PBEsol predicts that WSnLi2S6 (#146) has a hole mass (harmonic mean over directions) of 0.424 m_e.

Measurements on MnBr2 (P-3m1) find an ordered moment of 5 μB (CdI2 type, for Mn). rev-vdW-DF2 predicts that MnBr2 (P-3m1) (remark: not the ground state) has an elastic constant C44 of 6.16 GPa, a largest spin moment on one atom of 4.404 μB and a Poisson's ratio (Hill average) of 0.279.